Calculated properties

With DFT-r2SCAN, we obtain for NiPd4Au3 (I4/mmm) a main component Vzz of the EFG tensor at Ni of 2.03 ×10²¹ V/m², an EFG asymmetry (Ni) of 0.18, a size of the Ni NMR quadrupolar coupling CQ of 7.95 MHz, a highest nuclear quadrupole resonance frequency of nickel of 4.00 MHz, a main component Vzz of the EFG tensor at Pd of 2.34 ×10²¹ V/m² and an EFG asymmetry (Pd) of 0.59.
With r2SCAN+rVV10, we obtain for VN(100) [Fm-3m]/NiO(100) [Fm-3m] (remark: this method failed a lab check: work of separation) a work of separation of 3.19 J/m2.